Simulation summary

Task: estimate the r²SCAN result for a (001)-oriented surface of ZnAl2S4 (#4).
Answer: surface energy 0.19 J/m²

Q: What does r²SCAN give for Ca2ZrO3 (#123)?
A: The net moment is 0.00 μB per atom.

Task: estimate the the learned potential PET-MAD, at its own relaxed structure and not DFT's result for Sr2MgSO6 (#2).
Answer: volume in a learned potential, at its own relaxed structure 13.97 Å³ per atom, formation energy in a learned potential, at its own relaxed structures -2.505 eV per atom and energy above rivals in a learned potential, at its own relaxed structures 150 meV per atom

Task: estimate the r²SCAN result for Co4Si3 (#229) (remark: the magnetic order is undecided).
Answer: largest atomic moment 0.36 μB, magnetisation 0.00 T, size of the spin polarisation at Fermi level 0.00 % and lead of parallel spins over the best other order -1 meV per magnetic atom

Task: estimate the r²SCAN result for NbWCo (#74).
Answer: calculated band gap 0.00 eV

Task: estimate the r²SCAN result for a (101)-oriented surface of BiSbCl8 (#62).
Answer: surface energy 0.02 J/m²

Task: estimate the r²SCAN result for Sr2Cu3Co2N3 (#129) (remark: the magnetic order is undecided).
Answer: net moment 0.00 μB per atom

Task: estimate the r2SCAN+rVV10 result for SbSiTe4 (P-1).
Answer: volume 33.9 Å³ per atom